ωB97M-V//PBE0-D3(BJ) predicts that gaseous ReF (remark: a ground state's spin is unsure) has an energy of the septet relative to the quintet of 35.0 kJ/mol.